Calculated properties

[DD-r2SCAN] baddeleyite-type hafnium(IV) oxide, In–H defect pair (In_Hf–H_i), net spin 1 μB at charge -1 and 0 μB at charge -2, in a metastable form at charge -2 (remark: one charge is never the lowest (negative U); a lower electronic state was found; the pair isn't bound at some charges; such values missed their lab check): vertical photoionization energy (electron release from charge -2) = 1.11 eV
[HISS] anatase (titanium(IV) oxide), Al at the Ti position, net spin 1 μB at charge 0 and 0 μB at charge -1 (remark: the same atoms are lower as another defect; the host also self-traps holes; such values missed their lab check): vertical photoionization energy (hole release from charge 0) = 3.13 eV
[DD-r2SCAN] aluminium nitride, B–vacancy defect pair (B_Al–V_N), net spin 1 μB at charge 0 and 0 μB at charge -1 (remark: a lower electronic state was found; such values missed their lab check): vertical photoionization energy (electron release from charge -1) = 3.18 eV, vertical emission energy if radiative (hole capture at charge -1) = 3.47 eV
[HSE06] hafnium zirconate (space group #7), Si–vacancy defect pair (Si_Hf–V_O), on the O site with 2 Hf + 1 Zr neighbours at a mean 2.11 Å, net spin 1 μB at charge -1 and 0 μB at charge -2 (remark: it has rearranged away from the named sites; such energies were too low in their lab check): vertical photoionization energy (electron release from charge -2) = 1.83 eV
[HISS] α-quartz SiO2 (space group P3221), P on Si's site next to interstitial H, net spin 1 μB at charge -1 and 0 μB at charge -2, in a metastable form at charge -2 (remark: one charge is never the lowest (negative U); a lower electronic state was found; the pair isn't bound at some charges; such values missed their lab check): vertical photoionization energy (electron release from charge -2) = 3.37 eV, vertical emission energy if radiative (hole capture at charge -2) = 5.60 eV
[HISS] cubic Y2O3 (space group Ia-3), Sb on Y's site, on the Y site with 6 O neighbours at a mean 2.28 Å, net spin 0 μB at charge 0 and 1 μB at charge -1, in a metastable form at charge 0 (remark: one charge is never the lowest (negative U); such values missed their lab check): vertical photoionization energy (electron release from charge -1) = 3.30 eV
[HSE06] bixbyite diindium trioxide, F–vacancy defect pair (F_O–V_In), on the In site with 6 O neighbours at a mean 2.19 Å, net spin 2 μB at charge +2 and 1 μB at charge +1 (remark: the same atoms are lower as another defect; the host also self-traps holes; such energies were too low in their lab check): vertical photoionization energy (hole release from charge +2) = 1.69 eV
[DD-r2SCAN] germanium, substitutional W atom, net spin 2 μB at charge 0 and 1 μB at charge -1 (remark: the spin is unsure; such values missed their lab check): vertical photoionization energy (electron release from charge -1) = 0.07 eV, vertical emission energy if radiative (hole capture at charge -1) = 0.63 eV
[r²SCAN] 4H-SiC (space group P63mc), P on C's site next to interstitial H, on the quasi-cubic site of C, net spin 0 μB at charge +2 and 1 μB at charge +1, in a metastable form at charge +1 (remark: one charge is never the lowest (negative U); it has rearranged away from the named sites; the pair isn't bound at some charges; such energies were too low in their lab check): vertical photoionization energy (electron release from charge +1) = 0.78 eV, vertical emission energy if radiative (hole capture at charge +1) = 1.83 eV